First-principles data

A (100) slab of CrBa₂O₃F (P4/nmm, no. 129) (9.8 Å thick film) was studied in DFT-PBEsol, where its γ_surf equals 0.9 J/m².